Crystal & Symmetry & Case & Method & Remark & Specific surface energy [J m⁻²] \\
\hline
tetragonal Ag$_{8}$Au(110) slab & I4/mmm & 6.1 Å slab & EAM (force field) & - & 0.91 \\
orthorhombic HgMgTe$_{2}$(100) slab & Pmn2$_{1}$ & 4.6 Å slab & PET-MAD-S 1.6 (machine-learned potential) & - & 0.24 \\
monoclinic Ag$_{2}$GaSr$_{2}$(100) slab & C2/c & 10.0 Å slab & PET-OMAD-S (machine-learned potential) & - & 0.52 \\
hexagonal CrNi$_{5}$(10$\bar{1}$0) slab & P$\bar{6}$2m & 7.4 Å slab & r²SCAN & doubtful & 2.55 \\
monoclinic Mg$_{2}$Nb$_{2}$O$_{7}$(010) slab & C2/m & 13.1 Å slab & r²SCAN & - & 0.78 \\
trigonal BaSn$_{2}$Te$_{3}$(11$\bar{2}$0) slab & P$\bar{3}$m1 & 9.2 Å slab & PET-OMat-S (machine-learned potential) & - & 0.20 \\
Fe2Pt4Ni3 & C2/m & (110) surface, 10.2 Å film & GGA-PBEsol & - & 2.43 \\
hexagonal Co$_{3}$Ta(0001) slab & P6$_{3}$/mmc & 8.2 Å slab & PET-OMat-S (machine-learned potential) & - & 2.36 \\
trigonal AuIn$_{2}$NiPd(11$\bar{2}$0) slab & P3m1 & 4.3 Å slab & r²SCAN & - & 1.01 \\
RuFeIr4 & Pmmm & (110) surface, 4.4 Å film & MACE-MPA-0 (machine-learned potential) & - & 2.39 \\
tetragonal Ag$_{3}$Cu(100) slab & P4/nmm & 5.7 Å slab & MACE-MPA-0 (machine-learned potential) & - & 0.89 \\
orthorhombic AlAu$_{2}$Zn$_{2}$(100) slab & Cmc2$_{1}$ & 8.7 Å slab & GGA-PBEsol & - & 1.12 \\
orthorhombic AuLa(001) slab & Pnma & 11.8 Å slab & r2SCAN+D3(BJ)-ATM & doubtful: it includes the strain energy of another functional's geometry & 1.20 \\
tetragonal AlGa$_{2}$In$_{2}$Sb$_{5}$(100) slab & I$\bar{4}$m2 & 4.4 Å slab & GGA-PBEsol & - & 0.43 \\
monoclinic Bi$_{2}$O$_{6}$S(001) slab & C2/c & 3.9 Å slab & GGA-PBEsol & - & 0.35 \\
orthorhombic InN$_{3}$Sc$_{2}$(001) slab & Cmcm & 6.8 Å slab & r2SCAN+D3(BJ)-ATM & - & 1.38 \\
tetragonal AlAu$_{3}$Pd$_{4}$(100) slab & I4/mmm & 10.2 Å slab & BEEF-vdW & doubtful: it includes the strain energy of another functional's geometry & 1.16 \\
Co4PtNi & P6/mmm & (11-20) surface, 4.0 Å film & r²SCAN & - & 2.14 \\
rhombohedral Pb$_{3}$Se$_{5}$Sn$_{2}$(11$\bar{2}$0) slab & R$\bar{3}$m & 6.4 Å slab & r²SCAN & - & 0.50 \\
trigonal Au$_{3}$Bi$_{3}$In$_{4}$(11$\bar{2}$0) slab & P3m1 & 6.7 Å slab & HSE12 & doubtful: it includes the strain energy of another functional's geometry & 0.34 \\
hexagonal In$_{3}$Ir$_{2}$Sc$_{3}$(10$\bar{1}$0) slab & P$\bar{6}$2m & 19.2 Å slab & DFT-LDA & doubtful: it includes the strain energy of another functional's geometry & 1.91 \\
cubic CoGeMnTi(110) slab & F$\bar{4}$3m & 6.1 Å slab & GGA-PBEsol & - & 2.27 \\
MgCdZn2O4 & I-4m2 & (100) surface, 4.4 Å film & GGA-PBEsol & - & 0.65 \\
monoclinic IrO$_{4}$Sr(001) slab & C2/c & 7.6 Å slab & MACE-MPA-0 (machine-learned potential) & - & 0.43 \\
cubic IrNiScY(110) slab & F$\bar{4}$3m & 9.2 Å slab & GGA-PBEsol & - & 1.37 \\
cubic CaO$_{6}$Ra$_{2}$W(110) slab & Fm$\bar{3}$m & 9.0 Å slab & r²SCAN & - & 1.12 \\
monoclinic CaO$_{2}$(010) slab & C2/c & 7.1 Å slab & GGA-PBEsol & - & 1.26 \\
YAgOSe & R-3m & (11-20) surface, 3.9 Å film & r2SCAN+rVV10 & - & 0.77 \\
monoclinic BaBi$_{2}$In$_{3}$(001) slab & C2/m & 7.9 Å slab & r2SCAN+SOC & - & 0.29 \\
tetragonal ScW(001) slab & P4/nmm & 7.5 Å slab & MACE-MPA-0 (machine-learned potential) & - & 0.84 \\
monoclinic AsGeW(010) slab & C2/m & 8.1 Å slab & r²SCAN & - & 1.81 \\
Co2ZnSi & P4/mmm & (110) surface, 15.2 Å film & optPBE-vdW & doubtful: it includes the strain energy of another functional's geometry & 1.76 \\